First-principles data

hexagonal La2O3, Zr_La–H_i pair, charge +2, on the O site with 4 La at 2.37 to 2.45 Å, atom: Zr with 5 O at 2.03 to 2.14 Å and 1 H at 2.51 Å, part of the defect by r2SCAN meta-GGA => QTAIM atomic charge of Zr in the ground state 2.52 e
orthorhombic PbZrO3, Ag_i, with the pure elements as reservoirs by rev-vdW-DF2 with HSE06 band edges (remark: a lower state may be missing; not checked against measurements) => formation energy for EF in the middle of the band gap 2.36 eV, thermodynamically stable charge state at EF = E_VBM + Eg/2 1 e
an O dangling bond (backed by one Hf) near the interface of amorphous HfO2 on monolayer WS2, 1.4 Å into the amorphous HfO2 from interface 1, total charge 0, reaction: O-H → bare O + H on a nearby anion by r2SCAN+rVV10 (remark: one path at one site in one model; not checked against measurements) => forward reaction barrier 0.69 eV
gaseous Sc(tBu)Cl2, name: (tert-butyl)dichloroscandium by ωB97M-V//ωB97X-D3(BJ) => Sc 3d AO contribution to the excess-electron MO (optimized anion) 57 %, Sc 4s AO contribution to the excess-electron MO (optimized anion) 26 %, fraction of the excess-electron orbital not spanned by the occupied free-atom shells at the anion equilibrium geometry 15 %, rms radius of the anion orbital holding the extra electron after geometry relaxation 1.7 Å